{"compound": "orthorhombic Cu2NiTi", "space_group": "Pmmn, orthorhombic", "system": "(012) face, nonmagnetic calculation", "method": "r²SCAN", "workfunction [eV]": 4.5}
{"compound": "trigonal C3Hf2U", "space_group": "P-3m1, trigonal", "system": "(01-13) face", "method": "r²SCAN", "workfunction [eV]": 3.1}
{"compound": "hexagonal Ge3Mn5", "space_group": "P6_3/mcm, hexagonal", "system": "(10-12) face", "method": "r²SCAN", "workfunction [eV]": 4.3}
{"compound": "trigonal Fe2Ga3", "space_group": "P-3m1, trigonal", "system": "(01-11) face", "method": "r²SCAN", "workfunction [eV]": 4.5}
{"compound": "CsCl-type BeCo", "system": "(310) face, nonmagnetic calculation", "method": "r²SCAN", "workfunction [eV]": 4.5}
{"compound": "rhombohedral Hf3N2Sn2", "space_group": "R-3m, rhombohedral", "system": "(0001) face", "method": "r²SCAN", "workfunction [eV]": 5.0}
{"compound": "TiBeGe", "space_group": "P63/mmc", "system": "(10-11) surface", "method": "r²SCAN", "workfunction [eV]": 3.9}
{"compound": "InZr4N3", "space_group": "P63/mmc", "system": "(10-10) surface", "method": "r²SCAN", "workfunction [eV]": 3.1}
{"compound": "Th3Be2GaSi4", "space_group": "P-3m1", "system": "(0001) surface", "method": "r²SCAN", "workfunction [eV]": 4.6}
{"compound": "hexagonal C3SbTi4", "space_group": "P6_3/mmc, hexagonal", "system": "(0001) face", "method": "r²SCAN", "workfunction [eV]": 5.2}
{"compound": "trigonal As14Au14Ba13", "space_group": "P-3, trigonal", "system": "(10-11) face", "method": "r²SCAN", "workfunction [eV]": 3.5}
{"compound": "rhombohedral PtRh2Sn", "space_group": "R-3m, rhombohedral", "system": "(0001) face", "method": "r²SCAN", "workfunction [eV]": 5.1}
{"compound": "tetragonal OsTi2", "space_group": "I4/mmm, tetragonal", "system": "(110) face", "method": "r²SCAN", "workfunction [eV]": 4.4}
{"compound": "tetragonal PdRe3Ta4", "space_group": "P4/mmm, tetragonal", "system": "(312) face", "method": "r²SCAN", "workfunction [eV]": 4.1}
{"compound": "Cu6As", "space_group": "P63/m", "system": "(11-21) surface", "method": "r²SCAN", "workfunction [eV]": 4.6}
{"compound": "AuAl", "space_group": "P21/c", "system": "(110) surface", "method": "r²SCAN", "workfunction [eV]": 4.3}